DFT results

r²SCAN gives MgCd2Sc6Al3 (C2/m, monoclinic) a mean distance from the Al site to its first shell of neighbours of 3.150 Å.